Calculated properties

With optB88-vdW on rev-vdW-DF2 geometries, we obtain for an ordered monolayer of the thiol C11H24OS (R-SH → RS* + H*, R = 11-hydroxyundecyl, H* on a surface anion) on clean monoclinic ZrO$_2$($\bar{1}$11) (remark: this kind of calculation missed its lab check; at one density or more, protons moved, so the layer isn't quite the equation's product) a more stable of the coverages 2.25 and 4.51 by energy per molecule of 2.25 molecules/nm².